ZnMg₂S₃ (Cc, No. 9) by DFT-r2SCAN -> E_f -1.4 eV atom⁻¹
InI₂ (indium(II) iodide) (Pnna, No. 52) by HSEsol -> E_f -0.6 eV atom⁻¹
CuK₅I₄ (I4/mmm, No. 139) by r²SCAN+rVV10 -> E_f -1.2 eV atom⁻¹
CdAgTlTe₃ (Cm, No. 8) by DFT-r2SCAN -> E_f -0.3 eV atom⁻¹
Zn₂SiTe₄ (I-42m, No. 121) by DFT-r2SCAN -> E_f -0.4 eV atom⁻¹
zirconium carbosulfide MAX phase (P6₃/mmc, No. 194) by DFT-r2SCAN -> E_f -1.6 eV atom⁻¹
Li2SiO3 (Cmc21) by DFT-r2SCAN -> E_f -2.7 eV atom⁻¹; vs experiment: formation enthalpy -1649.5 kJ/mol (orthorhombic, 298.15 K)
ordered Zr₀.₇₅Ti₀.₂₅O₂ (I-42m, No. 121) by DFT-HSE06 -> E_f -3.5 eV atom⁻¹